compound, space group, system, theory, remark, result
TaVCrRu, P4mm, -, HSE06, -, N(E) within ~0.2 eV of E_F 0.221 states/eV per atom; average Fermi velocity 4.922 10⁵ m/s; VRH shear modulus G 127.8 GPa; Young's modulus (Voigt–Reuss–Hill average) 330.6 GPa; elastic stiffness c11 520.6 GPa; elastic stiffness c12 124.3 GPa
AgPd2Pt2Sr, #44, -, vdW-DF-cx+U, -, N(E) within ~0.2 eV of E_F 0.613 states/eV per atom
NiScSn, #216, -, r2SCAN+rVV10, -, N(E) within ~0.2 eV of E_F 0.976 states/eV per atom; average Fermi velocity 3.139 10⁵ m/s; ħω_p (directional average) 4.185 eV; mean ρ_0 × λ over crystal directions 10.79 10⁻¹⁶ Ω m²
CuAl5, C2/m, -, MS2, -, N(E) within ~0.2 eV of E_F 0.363 states/eV per atom
In2SbSe, #123, -, r²SCAN, -, N(E) within ~0.2 eV of E_F 0.306 states/eV per atom; average Fermi velocity 9.954 10⁵ m/s
Ir4N, Pm-3m, -, r2SCAN+SOC, -, N(E) within ~0.2 eV of E_F 1.248 states/eV per atom
NiPZn, #129, -, optB86b-vdW, -, N(E) within ~0.2 eV of E_F 0.426 states/eV per atom
AlB4N4P, #160, shear strain of +3.6% between the [11-20] and [1-100] directions, r²SCAN, -, N(E) within ~0.2 eV of E_F 0.024 states/eV per atom; energy relative to the unstrained structure 5.482 meV per atom; τ 6.185 GPa
FeB-type manganese monoboride, -, "biaxial ε_∥ = +1%, (100) plane", r²SCAN, -, N(E) within ~0.2 eV of E_F 0.212 states/eV per atom; spin polarization near the Fermi level -21.15 %; highest spin moment of any atom 2.232 μ_B; energy relative to the unstrained structure 2.821 meV per atom; average in-plane stress (tensile positive) 5.371 GPa
GeSe2 (germanium diselenide), #141, -, HISS, -, N(E) within ~0.2 eV of E_F 0.265 states/eV per atom
InV2Zn5, #21, -, LDA, -, N(E) within ~0.2 eV of E_F 0.885 states/eV per atom; spin polarization near the Fermi level -4.58 %; highest spin moment of any atom 1.720 μ_B
GaIn2Zr, #139, -, r²SCAN, -, N(E) within ~0.2 eV of E_F 0.277 states/eV per atom; average Fermi velocity 7.925 10⁵ m/s
Li3Ga, Fm-3m, -1.2% biaxial strain in the (110) plane, WC, -, N(E) within ~0.2 eV of E_F 0.394 states/eV per atom; average Fermi velocity 8.099 10⁵ m/s
LaPt2Zn2, #123, -, GGA-PBEsol, -, N(E) within ~0.2 eV of E_F 0.472 states/eV per atom; ħω_p (directional average) 5.151 eV; Drude plasma frequency for light polarized in the basal plane 5.739 eV; Drude ħω_p (c-axis component) 3.707 eV; mean ρ_0 × λ over crystal directions 12.36 10⁻¹⁶ Ω m²; in-plane ρ_0 × λ (⊥ c) 10.10 10⁻¹⁶ Ω m²
Cu3BiSe4, C2/m, -, HSE06, -, N(E) within ~0.2 eV of E_F 0.314 states/eV per atom
Ag6InSn, #187, -, LDA, -, N(E) within ~0.2 eV of E_F 0.288 states/eV per atom
AuInPt2, #123, -, r²SCAN, -, N(E) within ~0.2 eV of E_F 0.175 states/eV per atom; average Fermi velocity 5.494 10⁵ m/s
PtPd2, Cmcm, -, rev-vdW-DF2, -, N(E) within ~0.2 eV of E_F 1.976 states/eV per atom
FePbF6, R-3, on the lattice of FeSnF6, GGA-PBEsol, -, N(E) within ~0.2 eV of E_F 0.805 states/eV per atom; spin polarization near the Fermi level -100 %; highest spin moment of any atom 1.615 μ_B
Lu2ZrIn, P4/mmm, -, optB88-vdW, -, N(E) within ~0.2 eV of E_F 0.961 states/eV per atom; average Fermi velocity 3.220 10⁵ m/s
Ag4BrIO, #107, -, GGA-PBEsol, -, N(E) within ~0.2 eV of E_F 0.124 states/eV per atom
AuGa, #141, -, MS2, -, N(E) within ~0.2 eV of E_F 0.416 states/eV per atom; average Fermi velocity 7.837 10⁵ m/s
Au5Ti, #189, at the lattice parameters of ScAu5, OFR2, "doubtful: the average over energy may be far from the value at the Fermi level itself, and can even change the other way", N(E) within ~0.2 eV of E_F 0.694 states/eV per atom
Nb3Pd, #223, -, mBEEF, -, N(E) within ~0.2 eV of E_F 1.098 states/eV per atom
AgAuNi8, #10, -, BEEF-vdW, -, N(E) within ~0.2 eV of E_F 1.543 states/eV per atom; spin polarization near the Fermi level -77.15 %; highest spin moment of any atom 0.693 μ_B
B2 AlPd, #221, -, rSCAN, -, N(E) within ~0.2 eV of E_F 0.300 states/eV per atom; average Fermi velocity 11.02 10⁵ m/s
CSi4, #44, -, GGA-PBEsol, -, N(E) within ~0.2 eV of E_F 0.069 states/eV per atom
YbNi2Si2, I4/mmm, -, GGA-PBEsol, doubtful: two programs disagree under PBEsol, N(E) within ~0.2 eV of E_F 1.384 states/eV per atom
ordered Hf0.5Zr1.5P, #107, -, GGA-PBEsol, -, N(E) within ~0.2 eV of E_F 0.539 states/eV per atom; VRH shear modulus G 67.04 GPa; Young's modulus (Voigt–Reuss–Hill average) 174.9 GPa; elastic stiffness c11 205.3 GPa; elastic stiffness c12 146.6 GPa; elastic stiffness c13 84.48 GPa
CuPd2Pt3, #164, -, r²SCAN, -, N(E) within ~0.2 eV of E_F 1.468 states/eV per atom; ħω_p (directional average) 6.675 eV; Drude plasma frequency for light polarized in the basal plane 7.343 eV; Drude ħω_p (c-axis component) 5.081 eV; mean ρ_0 × λ over crystal directions 5.568 10⁻¹⁶ Ω m²; in-plane ρ_0 × λ (⊥ c) 4.706 10⁻¹⁶ Ω m²
Al2Y3Zn, #123, -, HSE06, -, N(E) within ~0.2 eV of E_F 0.370 states/eV per atom
BLaRu2Si2, #123, -, optB88-vdW, -, N(E) within ~0.2 eV of E_F 0.455 states/eV per atom